Computed values

Task: estimate the r2SCAN+rVV10 result for the etch step (*NH)Si(CH3)3 + H2O(g) → *NH2 + Si(CH3)3(OH)(g) (H2O breaking the last Si-N back bond) on hydroxylated α-cristobalite SiO$_{2}$(101) (4.9 OH/nm², single silanols) (1.63 nm² cell).
Answer: Si-O distance at the transition state (a bond that the reaction forms) 2.15 Å, N-H distance at the transition state (a bond that the reaction forms) 1.03 Å, scissile O–H bond length in the transition structure 2.23 Å and scissile Si–N bond length in the transition structure 1.94 Å